Computed values

Formula & Symmetry & System & Functional & Remark & Result \\
\hline
tetragonal BaMg2AgGe & I4mm, #107 & - & r²SCAN & - & lattice constant a 4.578 Å; lattice constant c 12.17 Å \\
rhombohedral Sc2SbTe & R3m, #160 & (11-20) surface plane, 6.0 Å thin film & rev-vdW-DF2 & doubtful: it includes the strain energy of another functional's geometry & surface energy 0.97 J/m2 \\
tetragonal InGaBi2 & I-42d, #122 & (110) surface plane, 6.9 Å thin film & PBEsol & - & surface energy 0.38 J/m2 \\
V4AuSiC2 & P-6m2 & - & SevenNet-l3i5 (machine-learned potential) & - & shear modulus (Hill average) 63.48 GPa; Young's modulus (Hill average) 171.8 GPa; elastic constant C11 267.0 GPa; elastic constant C12 139.7 GPa; elastic constant C13 158.1 GPa; elastic constant C33 321.1 GPa \\
Zr5Ta3Co2Ni2 & Cm & - & PBEsol & - & formation energy -0.26 eV/atom \\
trigonal Ni2AgTe3 & P-3m1, #164 & neutral Ni(i), 36-atom cell, μi = μi(pure element) & TM & doubtful: it includes the strain energy of another functional's geometry & formation energy -0.02 eV \\
ZrTi3Ge2 & I4mm & (100) surface, 5.6 Å film & PBEsol & - & density of states within about 0.2 eV of the Fermi level 1.441 states/eV per atom \\
tetragonal CaYRh2 & P4/mmm, #123 & - & HSE06 & - & density of states within about 0.4 eV of the Fermi level 0.301 states/eV per atom \\
YCu3P2 & C2/m & (001) surface, 6.3 Å film & PBEsol & - & work function 2.59 eV \\
orthorhombic TaRh6Pt5 & Cmmm, #65 & neutral Ta(Pt) (site 2 of 3), 36-atom cell, μi = μi(pure element) & OFR2 & doubtful: it includes the strain energy of another functional's geometry & formation energy -1.18 eV \\
In4SeS3 & - & two-dimensional crystal & PBE0@PBE & doubtful & ionization potential 7.00 eV \\
orthorhombic silicon monosulfide & Cmc2_1, #36 & two-dimensional crystal, 2-layer stack & r²SCAN & - & electron affinity 4.70 eV \\
orthorhombic Si2CGe & Pmm2, #25 & neutral V(Ge) (site 2 of 3), 48-atom cell, μi = μi(pure element) & PBEsol & - & formation energy -1.24 eV \\
BiSb3S6 & P21/m & - & HSEsol & - & calculated widest gap near the Fermi level 1.329 eV; calculated gap between filled and empty levels 1.329 eV; shear modulus (Hill average) 18.34 GPa; Young's modulus (Hill average) 46.16 GPa; Poisson's ratio (Hill average) 0.258 \\
monoclinic NbFeSe2 & P2_1/c, #14 & two-dimensional crystal, 2-layer stack & r2SCAN+D3(BJ) & - & density of states within about 0.2 eV of the Fermi level 0.268 states/eV per atom; spin polarisation near the Fermi level 1.45 %; largest spin moment on one atom 2.575 μB \\
tetragonal YTe2 & P4/nmm, #129 & - & r2SCAN+rVV10 & doubtful & density of states within about 0.4 eV of the Fermi level 0.140 states/eV per atom \\
orthorhombic Zn2NI & Pnma, #62 & - & PBEsol+D3(BJ) & - & calculated widest gap near the Fermi level 1.803 eV; calculated gap between filled and empty levels 1.803 eV \\
triclinic Li4Si2Se3S3 & P1, #1 & - & PET-OMAD-S (machine-learned potential) & - & volume 20.8 Å³/atom \\
triclinic Cd5ZnSe5Te & P1, #1 & Cl(Se) (site 2 of 5), 1/10 substitution & LAK & doubtful: it includes the strain energy of another functional's geometry & substitution energy 0.50 eV \\
orthorhombic CoPt2Cu4 & Immm, #71 & (010) surface plane, 9.0 Å thin film & r²SCAN & - & work function 4.91 eV \\
tetragonal RhCo & I4_1/amd, #141 & - & r2SCAN+rVV10 & - & magnetic moment 1.49 μB/atom \\
Ge9C & Cm & - & PET-OMAD-S (machine-learned potential) & without LO-TO splitting & highest zone-center phonon 600 cm-1 \\
monoclinic Hf4Zr2CN5 & C2/m, #12 & neutral V(Hf), cell size N_atoms = 36 & r2SCAN+SOC & - & density of states within about 0.4 eV of the Fermi level 0.212 states/eV per atom \\
Al4TiO8 & C2/m & - & GW (G0W0 from r2SCAN) & - & calculated widest gap near the Fermi level 5.056 eV; calculated gap between filled and empty levels 5.056 eV \\
tetragonal CaMg2Ag4 & I4/mmm, #139 & - & PBEsol & - & density of states within about 0.4 eV of the Fermi level 0.363 states/eV per atom \\
Mg2CuInS4 & I-42m & - & HISS & - & calculated widest gap near the Fermi level 2.958 eV; calculated gap between filled and empty levels 2.958 eV \\
tetragonal TaRh & P4/mmm, #123 & (101) surface plane, 9.1 Å thin film & PBEsol & doubtful: the cells may differ in a second way, such as a distortion that only some of them made, so their differences needn't come from the stated change & work function 4.77 eV \\
monoclinic CaAu3Sn3 & P2_1/m, #11 & (010) surface plane, 4.7 Å thin film & LDA & doubtful & work function 3.42 eV \\
trirutile zinc tantalate & - & (001) surface plane, 18.3 Å thin film & OFR2 & - & ionization potential 7.00 eV \\
monoclinic LiSbO2 & P2_1/m, #11 & - & SOGGA & - & formation energy -1.60 eV/atom \\
rhombohedral Sr4In2Ga & R-3m, #166 & (10-11) surface plane, 9.5 Å thin film & r²SCAN & - & mean distance to the nearest neighbour 3.343 Å; distance between the film's outermost nuclei 8.175 Å; shortest distance between two atoms 3.238 Å \\
monoclinic Ba8ZnGa2 & C2/m, #12 & (110) surface plane, 5.5 Å thin film & PBEsol & - & surface energy 0.34 J/m2 \\